Calculated properties

Ag2SbInSe4 (Ama2) by DFT-PBEsol => density 5.599 g/cm³, mean distance to the nearest neighbour 2.606 Å, lattice constant a 8.929 Å, lattice constant b 8.433 Å, lattice constant c 12.10 Å, mean distance from the In site to its 4 nearest neighbours 2.626 Å